r2SCAN run on ZrCoGa2 (space group Cmcm) finished: density of states N(E) averaged over approximately EF ± 0.4 eV = 0.541 states/eV per atom
HSE06 run on Sr2AgB2S6 (space group C2/m) finished: density of states N(E) averaged over approximately EF ± 0.4 eV = 0.073 states/eV per atom
SOGGA run on Co2NbGe2 (space group I4/mmm) finished: density of states N(E) averaged over approximately EF ± 0.4 eV = 0.746 states/eV per atom
r2SCAN run on HfZrTi₃N₅ (space group I4mm, #107) finished: density of states N(E) averaged over approximately EF ± 0.4 eV = 0.404 states/eV per atom
HSE06 run on Ca₂AgGa₆Sn (space group P4̄m2, #115) finished: density of states N(E) averaged over approximately EF ± 0.4 eV = 0.196 states/eV per atom
PBEsol run on FeCoPdNi (space group P4mm, #99), point defect Zn_{Fe}, on 1 of 8 sublattice sites finished: density of states N(E) averaged over approximately EF ± 0.4 eV = 1.052 states/eV per atom, spin polarization near EF = -66.81 %, total spin moment ms of the cell = 41.24 μ_B, largest on-site spin moment = 2.789 μ_B
LDA (VWN) run on Ru₄IrNi₂ (space group P3m1, #156), point defect Pt_{Ru} (site 5 of 8), with 12.5% platinum finished: density of states N(E) averaged over approximately EF ± 0.4 eV = 1.231 states/eV per atom
r2SCAN run on W₃Mo₃Ru₇ (space group R3m, #160), point defect V_{Ru}× (next to 3 Mo, 5 Ru and 4 W), cell size N_atoms = 52 finished: density of states N(E) averaged over approximately EF ± 0.4 eV = 0.921 states/eV per atom
LDA run on Hf₃VN₄ (space group R3̄m, #166) finished: density of states N(E) averaged over approximately EF ± 0.4 eV = 0.439 states/eV per atom
AM05+SOC run on lanthanum polonide (LaPo) (space group Fm3̄m, #225) finished: density of states N(E) averaged over approximately EF ± 0.4 eV = 0.804 states/eV per atom
r2SCAN+D3(BJ) run on Y₁₀Sn₃As₃ (space group P6̄2m, #189) finished: density of states N(E) averaged over approximately EF ± 0.4 eV = 0.648 states/eV per atom
EV93 run on Mg₂FeRh₄Ge (space group P4/mmm, #123) finished: density of states N(E) averaged over approximately EF ± 0.4 eV = 0.304 states/eV per atom, spin polarization near EF = -5.21 %, largest on-site spin moment = 3.313 μ_B
LDA run on Ca₂RuIr₃Si₄ (space group P4̄m2, #115), point defect V_{Ru}×, cell size N_atoms = 40 finished: density of states N(E) averaged over approximately EF ± 0.4 eV = 0.460 states/eV per atom
PBEsol run on MgCu₄In (space group F4̄3m, #216), point defect Fe_{Cu}, on 1 of 16 sublattice sites finished: density of states N(E) averaged over approximately EF ± 0.4 eV = 0.469 states/eV per atom, spin polarization near EF = -11.96 %, total spin moment ms of the cell = 2.387 μ_B, largest on-site spin moment = 2.488 μ_B
r2SCAN+SOC run on GeSbTe3, Pb substituting for Sb in a sheet, 1 in 8 finished: density of states N(E) averaged over approximately EF ± 0.4 eV = 0.500 states/eV per atom
HSE06 run on dihafnium sulfide (Hf₂S) (space group P6₃/mmc, #194), point defect Mg_{Hf}, on 1 of 16 sublattice sites finished: density of states N(E) averaged over approximately EF ± 0.4 eV = 0.220 states/eV per atom
r2SCAN+D3(BJ) run on In3Se4 (space group R-3m) finished: density of states N(E) averaged over approximately EF ± 0.4 eV = 0.172 states/eV per atom
rev-vdW-DF2 run on PtTiNb₂S₈ (space group P3m1, #156), point defect W_{Nb} (site 2 of 2), on 1 of 8 sublattice sites finished: density of states N(E) averaged over approximately EF ± 0.4 eV = 0.374 states/eV per atom
HSE06 run on TaNb₇P₈ (space group Cmm2, #35), point defect O_{P} (site 3 of 5), with 12.5% oxygen finished: density of states N(E) averaged over approximately EF ± 0.4 eV = 0.274 states/eV per atom
HSE06 run on CaCr₂B₆ (space group Immm, #71), point defect Co_{Cr}, on 1 of 6 sublattice sites (remark: doubtful: the average over energy may be far from the value at the Fermi level itself, and can even change the other way) finished: density of states N(E) averaged over approximately EF ± 0.4 eV = 0.303 states/eV per atom
r2SCAN run on KAu2AsO4 (space group I-42m) finished: density of states N(E) averaged over approximately EF ± 0.4 eV = 0.181 states/eV per atom
HSE06 run on Sr₂CuSi (space group R3m, #160), point defect Ca_{Sr} (site 2 of 2), on 1 of 26 sublattice sites finished: density of states N(E) averaged over approximately EF ± 0.4 eV = 0.528 states/eV per atom
r2SCAN run on Ta₃NbMo₄ (space group P4/mmm, #123), vanadium at the Nb position, on 1 of 4 sublattice sites finished: density of states N(E) averaged over approximately EF ± 0.4 eV = 0.719 states/eV per atom
r2SCAN run on AuCu₂Zn (space group Pmm2, #25), point defect Ga_{Zn}, on 1 of 8 sublattice sites finished: density of states N(E) averaged over approximately EF ± 0.4 eV = 0.280 states/eV per atom